Simulation summary

Compound & Symmetry & System & Functional & Remark & Result \\
\hline
CoSi2 & Fm-3m & interstitial Li & PBEsol on r2SCAN geometries & not checked against measurements & E_sol(Li) vs. bulk Li -0.24 eV \\
gaseous AlMe2(OEt) & - & name: ethoxodimethylaluminium & ωB97M-V//ωB97X-D3(BJ) & not checked against measurements & vertical IE 9.71 eV; adiabatic ionization energy (AIE) 8.99 eV \\
monoclinic hafnium oxide & P2₁/c, no. 14 & (Fᵢ–Hᵢ) defect complex, net spin 1 μB at charge +1 and 0 μB at charge 0 & HISS & such values missed their lab check & vertical emission energy for recombination of a conduction band electron with the defect in charge state +1 3.34 eV \\
chlorine-assisted abstraction SiH₄* + Cl* → SiH₃* + HCl* on Rh(111) precovered with 4.0 Cl per nm² & - & 1.01 nm² cell & harmonic transition-state theory on optB88-vdW//rev-vdW-DF2 & the same calculation in rev-vdW-DF2 missed its lab check on clean surfaces' barriers; an adsorbed state may be short-lived; the saddle has no imaginary mode on a rigid slab; a lower path, on which other bonds change too, may exist; DFT didn't follow the whole path & log10 of the reverse rate constant in s⁻¹ at 300 °C, per site at unit coverages 6.3 \\
freestanding Hf₀.₅Zr₀.₅O₂ membrane with (001) faces and 6 cation layers, derived from the polar oIII polymorph (Pca2_1) & - & polar axis c, Hf and Zr in alternate planes, with 2 × (OH⁻ added on the positive face and H⁺ added on the negative face) per 26 Å² cell, faces named by its polarization as cut & r2SCAN+rVV10 & not checked against measurements; the film left that phase as it relaxed, and what it became depends on the search & effective coordination number (ECoN) of cation layer 1 from the positive polar face 6.2; effective coordination number (ECoN) of cation layer 2 from the positive polar face 6.6; effective coordination number (ECoN) of cation layer 3 from the positive polar face 6.7; effective coordination number (ECoN) of cation layer 4 from the positive polar face 6.7; effective coordination number (ECoN) of cation layer 5 from the positive polar face 6.6; effective coordination number (ECoN) of cation layer 6 from the positive polar face 6.2 \\
adsorbed Ni(CH₃CH(CH₃)NC(CH₃)NC(CH₃)CH₃) on NiAl(110) with mixed Al/Ni termination & - & - & rev-vdW-DF2 & - & smallest bond length between Ni of the adsorbate and Al of the surface 2.25 Å; minimum Ni-Ni bond length between adsorbate and surface 2.52 Å; smallest bond length between C of the adsorbate and Al of the surface 2.07 Å; smallest bond length between N of the adsorbate and Al of the surface 1.99 Å; smallest bond length between N of the adsorbate and Ni of the surface 2.03 Å; d_max(C-C) within the adsorbate 1.53 Å \\
amorphous phase of InGaZnO₄ (270 K/ps quench) & - & O atom (bonded to 1 In, 2 Ga and 1 Zn at 1.91 to 2.42 Å), defect-free, quenched sample 7 & r2SCAN & such values missed their lab check; a learned potential made the glass & NQCC C_Q for ¹⁷O -2.59 MHz; EFG asymmetry parameter η 0.79 \\
an adlayer of (CH3)3CN on Si-terminated TaSi2(10-12) & - & 2.04 nm² cell & RPBE//rev-vdW-DF2 & not checked against measurements; the surface itself rearranges; a forced packing, past saturation; may be far too high, as forms that rebuild the surface were set aside & adlayer energy of formation normalized per adsorbate, 4.9 adsorbates per nm², reference gases CH₄, NH₃ and H₂ 5.43 eV \\
aqueous hydrolysis of the Si-N bond of Si(NH₂)₃-NHSiH₃ (Si3N4 cluster model) assisted by ethylenediamine (EDA) & - & 3 further explicit waters, etchant at 1 mol/L, associative path & ωB97M-V/C-PCM//B3LYP-D4 & this method missed its lab check & complexation free energy at 25 °C (reactant complex minus separated reactants) 25.0 kJ/mol; ΔG_TS1 relative to the sum of the isolated reactants (Si–O bond making, T = 25 °C) 71.9 kJ/mol; Gibbs free energy of the first intermediate (adduct) relative to the separated reactants at 25 °C 68.9 kJ/mol; Gibbs free energy of the second transition state (H transfer) relative to the separated reactants at 25 °C 74.0 kJ/mol; G_rel of intermediate 2 (adduct, 25 °C, reference: reactants at infinite separation) 62.4 kJ/mol; ΔG‡ for H transfer via TS3 measured from the separated reactants at 25 °C 69.2 kJ/mol \\
reactant adduct in the vapor-phase ligand-exchange step MoCl₅ + Zn(C₂H₅)₂ → Mo(C₂H₅)Cl₄ + Zn(C₂H₅)Cl & - & doublet & ωB97X-D3(BJ) & - & r(Zn–Cl) for the bond made in the reaction 3.03 Å; MBO of the Zn–Cl bond that forms in the reaction 0.05 \\
wurtzite Al0.75Sc0.25N with Zn on 6.25% of the cation sites and compensating vacancies on 2.08% of the N sites & - & stress-free, one quasi-random Al33Sc12Zn3N47 cell, single domain & LDA & not checked against measurements & piezoelectric stress constant e33 2.24 C/m2; piezoelectric stress constant e31 -0.68 C/m2; piezoelectric stress constant e15 -0.32 C/m2; piezoelectric stress constant e31,f of a clamped thin film -1.94 C/m2 \\
Mo/Pt(111) (single adatom, B step, triangular microfacet) & - & - & transition-state theory on r2SCAN+rVV10 with PBEsol's prefactor & this method missed its lab check on barriers; the adatom is metastable, as it's lower once it enters or rearranges the surface; the slab's magnetism may be an artefact & hopping rate per path along the step edge, at its foot, at 25 °C 37 s⁻¹; hopping rate per path along the step edge, at its foot, at 100 °C 5700 s⁻¹; hopping rate per path along the step edge, at its foot, at 250 °C 1.7e+06 s⁻¹; hopping rate per path along the step edge, at its foot, at 400 °C 4.2e+07 s⁻¹ \\